SnGe4 (100) (#88), 9.2 Å film, hydrogen-capped by hybrid DFT (HSE06) => calculated electronic band gap 2.03 eV
LaZn2GaAl (Imm2), (010) surface, 10.5 Å film by r2SCAN+SOC => WF 3.83 eV
NbSnS3Se (P3m1), Bi substituting for Sn (next to 6 S), 1 in 6 by HSE06+D3(BJ) (remark: doubtful: it includes the strain energy of another functional's geometry) => energy of substitution 1.98 eV
ZnCd2MgS4 (11-20) (#160), 6.0 Å film by hybrid DFT (HSE06) => average nearest-neighbor distance 2.391 Å, distance between the top and bottom atomic planes of the slab 4.447 Å, minimum nearest-neighbour distance 2.255 Å
GaAl5P5As (P3m1), Zn substituting for Al (site 4 of 5), 1 in 20 by hybrid DFT (HSE06) (remark: doubtful) => total spin magnetic moment of the cell 0.000 Bohr magnetons, maximum site-projected spin moment 0.000 Bohr magnetons
Zr2Hf3C5 (#139) by DFT (r2SCAN) => density of states within about 0.4 eV of the Fermi energy 0.131 states/eV per atom
CoCu2Al3 (P3m1), (11-20) surface, 8.2 Å film by vdW-DF-cx (remark: doubtful: it includes the strain energy of another functional's geometry) => surface formation energy 1.82 J/m²
α-osmium tetraphosphide (#14), Mn_Os center, 1 in 6 by DFT (r2SCAN) => total spin magnetic moment of the cell 1 Bohr magnetons, maximum site-projected spin moment 1.169 Bohr magnetons
Pt4Pd5In4 (P-1), Pb substituting for In (site 2 of 2), 1 in 8 by hybrid DFT (HSE06) => density of states within about 0.4 eV of the Fermi energy 0.341 states/eV per atom
Bi2RhCa (#129), Cd_Bi center (8-fold site), 1 in 16 by rev-vdW-DF2 => density of states within about 0.4 eV of the Fermi energy 0.585 states/eV per atom
Co3CeB2 (#191) by hybrid DFT (HSE06) => density of states within about 0.4 eV of the Fermi energy 0.376 states/eV per atom
ZnZr6Sb2 (#157) by optPBE-vdW => density of states within about 0.4 eV of the Fermi energy 0.807 states/eV per atom